Simulation summary

## B20-structured CoSi(001) / TiN(111) (Ti-terminated) coincidence interface containing interstitial O, most stable interstitial site, one solute atom per 1.15 nm², matched at 6:15 surface cells, rotated by 0°, TiN strained by 1.5% and -2.4%
DFT (r2SCAN) results
remark: not checked against measurements; an idealized interface, with no sites tried inside the TiN; may not be fully relaxed; the host has moments that may be an artifact; the interface was relaxed in a higher electronic state
segregation energy relative to an interstitial site in bulk CoSi (negative = favourable): -4.00 eV